{"formula": "OH adsorbed on chlorinated α-Al2O3(0001), with 5.1 terminal Cl and 5.1 bridging OH per nm²", "case": "molecularly adsorbed at 0.73 per nm²", "xc": "rev-vdW-DF2//r2SCAN+rVV10", "remark": "not checked against measurements", "adsorption energy (negative if bound) [eV]": -1.58}